crystal & symmetry & functional & magnetization M [Bohr magnetons per atom] \\
\hline
tetragonal cadmium selenide (Cd$_{3}$Se$_{4}$) & P-42$_{1}$m, no. 113 & r²SCAN+D4 & 0.00 \\